r2SCAN on HSE06 geometries run on GaN, beryllium incorporated on the gallium sublattice neighboring fluorine in an interstitial position, charge -1, spin 1/2, about Cs symmetry, nucleus: N with 4 Ga at 1.92 to 1.97 Å, 2.64 Å from the atom with the most spin (remark: in a test radical the isotropic part was over 25% off the all-electron value) finished: isotropic ¹⁴N hfcc = 19.2 MHz, dipolar hyperfine coupling T of ¹⁴N (A∥ = A_iso + 2T) = 4.34 MHz
r2SCAN meta-GGA run on oxygen vacancy near the GeO₂/Ge(111) interface, 2-coordinated site (all Ge) in amorphous GeO₂, 3.0 Å away from interface 1 (remark: one site in one model; not converged with the cell's size; the same calculation in HSE06 missed its lab check) finished: effective electron correlation energy, U_eff, of the defect in charge state +1 = -1.70 eV
GGA-PBEsol run on pristine Ru(0001), band of the scissor of CH2 bonded to O and Ru (one mode per cell) at the reacting site after the step OMe* → H2C=O* + H* (earlier: OMe is adsorbed alone), in-plane cell area of 1.0 nm² (remark: such values missed their lab check in r2SCAN+rVV10; the product may have lower forms) finished: ω_harm = 1375 cm⁻¹
transition-state theory on r2SCAN+rVV10 run on clean alpha-Al₂O₃ (11̄02), etch step *OH + *OH → *O + H2O(g) (H2O forming from OH and a neighbouring OH; once the site has reacted with 2 HCl), simulation cell of 1.22 nm² (remark: not checked against measurements; the initial surface may have a lower form; the products lie above the transition state) finished: log₁₀ k at 25 °C (barrier crossing, k in s⁻¹) = -11.3, log₁₀ k at 250 °C (barrier crossing, k in s⁻¹) = -0.6, log₁₀ k at 600 °C (barrier crossing, k in s⁻¹) = 5.1
r2SCAN-D4/SMD//B3LYP-D4 run on the aqueous cleavage of the Si-N bond of Si(OH)3-NH2 (a cluster model of silicon nitride) by HF, no further explicit waters, etchant at 1 mol/L, associative path (remark: this method missed its lab check; the change with temperature is unreliable; ωB97M-V's Si-N barriers are far below those from measured etch rates) finished: log10 k (Eyring, per bond, k in s⁻¹, 80 °C, 1 M etchant) = 9.7
ωB97M-V/SMD//B3LYP-D4 run on water-induced Si–Si bond scission in the SiH₂(SiH₃)-SiH₃ cluster model of silicon in aqueous solution, cluster-continuum, 1 added explicit waters, pure H2O, direct pathway without adduct intermediate (remark: this method missed its lab check) finished: Gibbs free energy barrier at 25 °C (largest rise from the reactants or any preceding minimum) = 158.5 kJ mol⁻¹, log10 of the pseudo-first-order Eyring rate constant per bond in s⁻¹ at 25 °C in pure water = -15.0
PBEsol on rescaled r2SCAN geometries (VASP) run on Al3Sc in Pm-3m, Mo on Al's site at the coherent twin boundary on (111), a mirror twin, relative to its site in the bulk (remark: not checked against measurements) finished: relative energy of the site adjacent to 8 Al and 4 Sc atoms at a distance of 0.0 Å from the middle of the fault = -0.106 eV, relative energy of the site adjacent to 8 Al and 4 Sc atoms at a distance of 2.3 Å from the middle of the fault = -0.037 eV
PBE0-D3(BJ) on r2SCAN+rVV10 geometries run on amorphous phase of TiSi₂O₆, one He atom, at one cell's bottleneck, in a ring of 3 Ti, 4 Si and 7 O atoms, centred 2.07 Å from the nearest atom of the undisturbed glass, closest contact He to O 2.25 Å (remark: not checked against measurements; a learned potential made the glass) finished: Ea for permeation (highest transition state on the easiest route through the glass vs. the free gas) = 0.25 eV, migration barrier from the lowest-energy site to the highest saddle point on the most favorable path through the glass = 0.30 eV
optB86b-vdW on r2SCAN geometries run on TaSi₂ in P6₂22, No. 180, osmium impurity atoms dissolved, chemical-potential range limited by precipitation of the pure elements or by vacancies forming spontaneously, without other compounds as competing phases (remark: not checked against measurements) finished: activation energy for interstitial diffusion at equilibrium under Ta-rich conditions, referenced to the most stable site = 4.18 eV, activation energy for interstitial diffusion at equilibrium under Si-rich conditions, referenced to the most stable site = 5.48 eV
HSE06 hybrid DFT run on zinc-blende SiGe in F-43m, S on Si's site, an ordered alloy, charge +1, spin 1/2, about Td symmetry, nucleus: Ge with 3 Si at 2.39 Å and 1 S at 2.51 Å, with the most spin, mean of 4 alike (remark: the isotropic part lacks core polarization) finished: isotropic ⁷³Ge hyperfine constant = -17.4 MHz, anisotropic ⁷³Ge hyperfine coupling constant b (A∥ = a + 2b) = -5.90 MHz
r2SCAN+rVV10 run on six-coordinate site of α-AlF₃(011̄2), reaction Al* + 3 F* + HCl(g) → Al vacancy + AlF2Cl(g) + HF(g) at a top Al atom (originally bonded to 6 F), surface area of 1.92 nm² per cell (remark: this method missed its lab check on which materials etch) finished: overall reaction energy, normalized per atom removed = 5.97 eV
optB88-vdW//rev-vdW-DF2 run on adsorbed Al(CH₃)Cl₂ on Al-terminated NiAl(100) (remark: the same calculation in rev-vdW-DF2 missed its lab check) finished: Ead (negative = bound) = -2.64 eV, formation energy referenced to solid Al and gas-phase CH₄, HCl and H₂ = -4.42 eV
r2SCAN meta-GGA run on V₂N in P3̄1m, No. 162, vacancy-mediated migration of manganese, substitutional on the V site, paired with a V vacancy, chemical potentials limited by the elemental phases or spontaneous vacancy formation, competing compounds neglected (remark: this method missed its lab check; diffusion in real samples may be far faster) finished: activation energy for diffusion including vacancy formation in the vanadium-rich limit = 5.10 eV, activation energy for diffusion including vacancy formation in the nitrogen-rich limit = 3.45 eV
ωB97X-D3(BJ) run on gas-phase reaction Ru(C2H5)Cp(CO)2 + GeH₄ → RuHCp(CO)2 + GeH₃CH₂CH₃ finished: ΔS‡ (298 K, 1 bar, singlet path, vs. separated reactants) = -147.3 J/(mol K), ZPVE term in the enthalpy barrier for the singlet channel with respect to infinitely separated reactants = 2.5 kJ mol⁻¹
BEEF-vdW on rev-vdW-DF2 geometries run on bare wurtzite ZnO(101̄0), ordered monolayer of the phosphonic acid C6H7O3P (R-PO(OH)2 → RPO3H* + H*, R = phenyl, H* on a surface anion), packing density 2.98 molecules/nm², 1 per supercell (remark: not checked against measurements) finished: grafting energy per molecule from the vapour onto the ungrafted surface (favourable when negative) = -3.17 eV
r2SCAN on HSE06 geometries run on alpha-quartz SiO₂ in P3₂21, No. 154, boron incorporated on the silicon sublattice neighboring sulfur incorporated on the oxygen sublattice, charge +2, spin 1/2, about C1 symmetry, nucleus: S with 1 O at 1.58 Å and 1 Si at 2.36 Å, part of the defect and with the most spin (remark: the isotropic part lacks core polarization) finished: isotropic hyperfine parameter a for ³³S = 71.8 MHz, anisotropic ³³S hyperfine parameter b (A∥ = a + 2b) = 77.9 MHz
r2SCAN meta-GGA run on Ga vacancy near the interface between SiO₂ and GaN(11̄00), 0.6 Å into the GaN from interface 2, at a site bonded to 3 N + 1 O, Fermi level at the VBM of GaN, against α-Ga (remark: one site in one model; a nearby site is lower; a lower state of another sort isn't counted; not converged with the cell's size; not checked against measurements) finished: E_form(q = -2) = 10.53 eV
HSE06 on r2SCAN geometries run on amorphous In-Ga-Zn-O (In:Ga:Zn = 1:1:2), O atom (of a hydroxyl; neighbours Zn at 2.00 Å (which has 4 O), Zn at 2.05 Å (3 O), Zn at 2.05 Å (6 O); H at 0.980 Å; 0.98 Å from the defect) at interstitial H (charge -1; as a hydroxyl; nearest metals Zn at 2.5 Å, Zn at 2.5 Å, Zn at 2.7 Å, Ga at 2.8 Å and In at 3.1 Å) (remark: such values missed their lab check; a learned potential made the glass; it may ionize in a larger cell; metals trap two of the electrons, and in HSE06 such forms are almost never as stable as charge +1; includes a lasting rearrangement of the glass) finished: ¹⁷O NMR quadrupolar coupling parameter C_Q = -5.23 MHz, electric field gradient asymmetry parameter = 0.47
RPBE//rev-vdW-DF2 run on adlayer of atomic P on Al/Cu-terminated η2-CuAl(001) (axes b < c < a), in-plane cell area 1.23 nm² (remark: not checked against measurements; the surface itself rearranges; lies above a mixture of thinner and denser layers in rev-vdW-DF2; may be far too high, as forms that rebuild the surface were set aside) finished: average formation energy per adsorbate at a coverage of 12.2 nm⁻², relative to gas-phase PH₃ and H₂ = -0.11 eV
PBEsol on r2SCAN geometries run on clean NiO(100) surface, recoil ejection of Ni from the surface, Ni atom 0.01 Å below the topmost atom, with 5 Ni-O bonds to the surface, recoil along the outward surface normal, 1.38 nm² cell, 0 K (remark: not checked against measurements) finished: rigid dissociation energy for loss of neutral Ni (no atoms relaxed) = 6.49 eV
DD-r2SCAN run on AlN, rhenium incorporated on the aluminum sublattice, μ_tot(q = 0) = 4 μB, μ_tot(q = -1) = 5 μB, q = 0 in a metastable atomic configuration (remark: such barriers missed their lab check, and real ones can be far lower) finished: electron capture barrier Eb (classical, CCD, initial charge state q = 0) = 0.48 eV, electron capture barrier from Marcus theory (initial charge state 0) = 0.41 eV
GGA-PBEsol run on perovskite CaTiO3 with 4 Sr for Ca and 4 Hf for Ti in 8 formula units, one quasi-random cell, stress-free, space group P1 (remark: not checked against measurements) finished: highest optical phonon frequency at q = 0 (40-atom cell, no non-analytical correction) = 826 cm⁻¹
r2SCAN on r2SCAN+rVV10 geometries run on bixbyite-phase In₂O₃ (111) surface after fluorination (3.4 × 10¹⁴ bridging F atoms/cm²), F atom (in F5Mo; bonded to Mo; one of 3 alike) of reacted MoF6 (split into F5MoO (with O from the slab, on In) and F (on In)), adsorbed at a surface density of 0.56 × 10¹⁴ per cm² (remark: other products may be lower; less sure, as electrons probably drifted into a level that the hole pulls down) finished: net Bader charge of the core-ionized fluorine atom, core-hole charge included = 0.07 e, Bader electron gain ΔN of the adsorbate in response to core ionization (overestimates the transferred charge) = 0.35
HSE06 hybrid DFT run on non-crystalline Al₂O₃ layer over a non-crystalline InGa₃Zn₂O₈ underlayer, O atom (bonded to 3 Al at 1.78 to 1.81 Å; 2.6 Å from the defect's centre; 5.3 Å into the amorphous Al2O3 from the other interface) at an O vacancy with added N (charge -1; 5.4 Å into the amorphous Al2O3 from the interface) in a stack (remark: one small model of the interface; includes a wider rearrangement of the stack) finished: ground-state IAO charge of O = -0.89 e
PBEsol on HSE06 geometries run on rutile TiO₂ in P4₂/mnm, No. 136, iridium incorporated on the titanium sublattice, charge 0, spin 1/2, about C2h symmetry, nucleus: O with 2 Ti at 1.91 to 1.95 Å and 1 Ir at 2.02 Å, 2.02 Å from the atom with the most spin, mean of 2 alike finished: isotropic hyperfine interaction with the oxygen-17 nucleus = -0.69 MHz, ¹⁷O anisotropic hfi parameter (A∥ − a)/2 = -1.64 MHz, ¹⁷O NQCC = -4.92 MHz, net spin within the atom's Voronoi cell = 0.008 electrons
r2SCAN molecular dynamics run on fluorinated monoclinic HfO2(-111), with 18.3 F per nm², after adding 3.1 HF per nm², one impact of a neutral 25 eV Ar atom, incident along the normal, on a line that passes 1.60 Å from F 2.5 Å below the top and 0.76 Å from F 3.6 Å below the top, slab at 0 K, depths below the host's highest atom, negative above it (remark: the total energy wasn't well conserved; one trajectory, not a mean) finished: projectile kinetic energy Ek at time 1.2 fs = 25.02 eV, projectile kinetic energy Ek at time 7.1 fs = 25.00 eV, projectile kinetic energy Ek at time 13 fs = 24.89 eV, projectile kinetic energy Ek at time 18.9 fs = 24.75 eV, projectile kinetic energy Ek at time 24.9 fs = 24.70 eV, projectile kinetic energy Ek at time 30.8 fs = 24.39 eV
ωB97M-V with measured sublimation enthalpies and rev-vdW-DF2's formation energy of the solid run on reaction 5 Ti(C6H6)2(g) + 3 SiH3CH3(g) → Ti5Si3(s) + 10 C6H6(g) + 3/2 C2H4(g) + 6 H2(g) (remark: this method missed its lab check) finished: ΔH_rxn(298 K) = -8.07 eV
LAK on r2SCAN geometries run on amorphous InGaZnO₄ generated with a cooling rate of 270 K/ps, hydroxyl's O at interstitial H (charge -1; with two electrons trapped on metals) (remark: such values missed their lab check; a learned potential made the glass; some sites may ionize in a larger cell; some sites aren't minima in HSE06; most sites include a lasting rearrangement of the glass; most sites are probably less stable than at charge +1) finished: 6-site mean of the magnitude of C_Q = eQV_zz/h for O-17 bound to 2 In and 1 Zn = 5.09 MHz, 5-site mean of the magnitude of C_Q = eQV_zz/h for O-17 bound to 1 In and 2 Zn = 5.90 MHz
rev-vdW-DF2 run on adsorbed Mo(HCl)(NH₂)Cl₄ on β-phase Mo₂N(001) with a mixed Mo–N termination (remark: some starts fell apart, so it may be short-lived) finished: smallest bond length between N of the adsorbate and Mo of the surface = 2.16 Å
r2SCAN meta-GGA run on initially bare TiN(100), then modified (N replaced by 2 O: 8.4 per nm²), recoil ejection of TiO from the surface, kick along the outward normal to the group TiO as a whole with ligands that it shared with its neighbours, which has 1 Ti-N, 3 Ti-O and 2 O-Ti bonds to the surface and whose Ti lies 2.55 Å below the highest atom, 0.71 nm² cell at 0 K finished: average Bader charge on the bonded N neighbours prior to recoil = -1.69 e, average Bader charge on the bonded O neighbours prior to recoil = -1.26 e, average Bader charge on the bonded Ti neighbours prior to recoil = 1.88 e
binary-encounter-Bethe (BEB) theory on G0W0 levels//ωB97X-D3(BJ) run on gaseous WF5(NiPr2), name: (diisopropylamido)pentafluorotungsten (remark: not checked against measurements) finished: peak value of the total electron ionisation cross-section Q_ion = 28.1 Å², electron energy E_max at peak ionization cross section = 90 eV
r2SCAN+rVV10 run on Cs single atom + V_Se(top) in free-standing 1T-HfSe₂ monolayer, relaxed adsorption geometry, approach from above (remark: this method missed its lab check) finished: out-of-plane position relative to the sheet center plane = 3.30 Å